We ran RPBE//r2SCAN+rVV10 on the removal of one surface atom as SiH(g) on initially bare Si(100), with buckled dimers (p(2×2)), after adsorbing 1.7 H per nm² (1.18 nm² cell) (remark: not checked against measurements; an upper bound) and found that its removal energy at the easiest site found, with any ligands taken from the surface is 5.97 eV.
We ran RPBE//r2SCAN+rVV10 on the removal of one surface atom as TiF4(g) on reconstructed fluorinated rutile TiO2(110) surface with terminal and bridging F, after adsorption of 3.5 HF/nm² (A = 1.15 nm² per surface cell) (remark: not checked against measurements; a rebuilt layer, which a real surface needn't reach; an upper bound; sensitive to the slab's thickness) and found that its removal energy at the easiest site found, with any ligands taken from the surface is 0.10 eV.
When the removal of one surface atom as NiBr2(g) on Br-adsorbed NiAl(110) (θ = 4.3 Br/nm², initially adsorbate-free surface) (A = 0.92 nm² per surface cell) is calculated with rev-vdW-DF2//r2SCAN+rVV10 (remark: not checked against measurements; an upper bound), the removal energy at the easiest site found, with any ligands taken from the surface is 4.68 eV.
When the removal of one surface atom as H2O(g) on initially bare wurtzite ZnO(10-10), after adsorbing 3.0 HCl per nm² (1.34 nm² cell) is calculated with HSE06//r2SCAN+rVV10 (remark: not checked against measurements; an upper bound), the removal energy at the easiest site found, with any ligands taken from the surface is 2.03 eV.
We ran HSE06//r2SCAN+rVV10 on the removal of one surface atom as GaCl(g) on Cl-adsorbed GaAs(110) (θ = 5.9 Cl/nm², initially adsorbate-free surface) (A = 1.35 nm² per surface cell) (remark: not checked against measurements; a rebuilt layer, which a real surface needn't reach; an upper bound) and found that its removal energy at the easiest site found, with any ligands taken from the surface is 2.10 eV.
When the removal of one surface atom as SiF4(g) on α-cristobalite SiO2(101) with 4.9 F per nm², after adsorbing 2.5 HF per nm² (1.63 nm² cell) is calculated with rev-vdW-DF2//r2SCAN+rVV10 (remark: not checked against measurements; a rebuilt layer, which a real surface needn't reach; an upper bound), the removal energy at the easiest site found, with any ligands taken from the surface is 5.20 eV.
We ran r2SCAN+rVV10 on the removal of one surface atom as PtCl2(g) on Cl-adsorbed Pt(110) (θ = 13.8 Cl/nm², initially adsorbate-free surface) (A = 0.87 nm² per surface cell) (remark: not checked against measurements; a rebuilt layer, which a real surface needn't reach; an upper bound; its electronic state is in doubt) and found that its removal energy at the easiest site found, with any ligands taken from the surface is 3.79 eV.
We ran RPBE//r2SCAN+rVV10 on the removal of one surface atom as AlH(g) on H-adsorbed Al(111) (θ = 21.8 H/nm², initially adsorbate-free surface) (A = 0.83 nm² per surface cell) (remark: not checked against measurements; a rebuilt layer, which a real surface needn't reach; an upper bound) and found that its removal energy at the easiest site found, with any ligands taken from the surface is 2.93 eV.
We ran rev-vdW-DF2//r2SCAN+rVV10 on the removal of one surface atom as SnCl4(g) on previously adsorbate-free (110) face of rutile-structure SnO2 loaded with 3.1 HCl per square nanometer (A = 1.29 nm² per surface cell) (remark: not checked against measurements; an upper bound; sensitive to the slab's thickness) and found that its removal energy at the easiest site found, with any ligands taken from the surface is 6.65 eV.
When the removal of one surface atom as HfCl4(g) on hydroxyl-terminated m-HfO2 (-111), 2.3 terminal plus 2.3 bridging OH per nm², at a HCl coverage of 4.6 per nm² (A = 1.31 nm² per surface cell) is calculated with rev-vdW-DF2//r2SCAN+rVV10 (remark: not checked against measurements; an upper bound), the removal energy at the easiest site found, with any ligands taken from the surface is 5.76 eV.
When the removal of one surface atom as CF4(g) on initially bare diamond(100), with symmetric dimers (2×1), after adsorbing 11.9 F per nm² (1.01 nm² cell) is calculated with HSE06//r2SCAN+rVV10 (remark: not checked against measurements; an upper bound; r2SCAN+rVV10's magnetism here may be an artefact), the removal energy at the easiest site found, with any ligands taken from the surface is 7.26 eV.
When the removal of one surface atom as Ni(g) on Cl-adsorbed Ni(111) (θ = 1.6 Cl/nm², initially adsorbate-free surface) (A = 0.62 nm² per surface cell) is calculated with r2SCAN+rVV10 (remark: not checked against measurements; an upper bound; its electronic state is in doubt), the removal energy at the easiest site found, with any ligands taken from the surface is 5.98 eV.